Computed values

compound & space group & case & functional & remark & result \\
\hline
O₃PSc & R3m, rhombohedral & - & GGA-PBEsol & doubtful & CBM effective mass 3.01 m0 \\
Br₂Cl₂MnNa₂ & Pmm2, orthorhombic & - & MACE-MPA-0 (machine-learned potential) & - & atomic volume 27.7 Å³ per atom \\
CuNi & P6₃/mmc, hexagonal & (101̄0) surface plane, d_slab = 4.3 Å & LDA & - & electron work function 5.32 eV \\
AuCu₂Sn₃ & P3̄m1, trigonal & neutral interstitial Au, 36-atom host supercell & r2SCAN+D3(BJ)-ATM & - & density of states N(E) averaged over approximately E_F ± 0.4 eV 0.291 states/eV per atom \\
NbSb₂Ti₅ & P4̄m2, tetragonal & - & r2SCAN-L & - & density of states N(E) averaged over approximately E_F ± 0.4 eV 1.383 states/eV per atom \\
Co₂Cu₅Pt₂ & Imm2, orthorhombic & - & GGA-PBEsol & - & atomic volume 12.1 Å³ per atom \\
CsY2F7 & Cmmm & neutral F vacancy (site 3 of 3), 40-atom cell, from the pure elements & r2SCAN+D3(BJ) & - & ΔE_f 6.84 eV \\
rhombohedral KNbO₃ & - & Ra atom occupying a K lattice site, 1/7 substitution & HSE & doubtful: it includes the strain energy of another functional's geometry & ΔE_sub -0.99 eV \\
CoFe₆MnNi₂Pd₂ & Pm, monoclinic & - & GGA-PBEsol & doubtful & magnetic moment per atom 1.31 Bohr magnetons per atom \\
Al₅Mo₂Ru & P4/mmm, tetragonal & Pd atom occupying a Ru lattice site, 1/4 substitution & HSE & - & density of states N(E) averaged over approximately E_F ± 0.4 eV 0.400 states/eV per atom \\
Al₂CsKTe₄ & C2, monoclinic & - & GGA-PBEsol & doubtful: the cell and its end members may not have kept one structure & enthalpy of mixing ΔH_mix from the C2/c end members CsAlTe₂ and KAlTe₂ 10.79 meV atom⁻¹ \\
Ag₇Co & Fmmm, orthorhombic & - & HSE & - & magnetic moment per atom 0.25 Bohr magnetons per atom \\
C₂N₆Nb₃Ti₅ & Pm, monoclinic & neutral Nb vacancy (next to 1 C and 5 N), vs. pure elements, 32 atoms/cell & GGA-PBEsol & - & ΔE_f 2.80 eV \\
half-Heusler LuPtSb & - & (110) surface plane, d_slab = 11.4 Å & GGA-PBEsol & - & average nearest-neighbour interatomic distance 2.731 Å; slab thickness between the outermost nuclei 9.432 Å; shortest interatomic distance 2.639 Å \\
O₆Ti₂V & Pnnm, orthorhombic & - & LDA & - & density of states N(E) averaged over approximately E_F ± 0.4 eV 0.340 states/eV per atom; spin polarization P close to the Fermi level 82.99 %; largest atomic spin magnetic moment 0.935 μB \\
Al₂Cl₈V & C2/c, monoclinic & - & LDA & - & largest atomic spin magnetic moment 2.778 μB \\